Computed values

When Co on Si's site in diamond cubic Si (Fd-3m) (charge 0, spin 1/2, about C3v symmetry, nucleus: Si with 1 Co at 2.33 Å and 3 Si at 2.34 to 2.38 Å, 2.33 Å from the atom with the most spin, mean of 3 alike) is calculated with DFT-HSE06 (remark: not fully relaxed; may be spin-contaminated; the isotropic part lacks core polarization), the isotropic ²⁹Si hyperfine coupling a is 99.6 MHz and the axial ²⁹Si hyperfine coupling b (A∥ = a + 2b) is 23.3 MHz.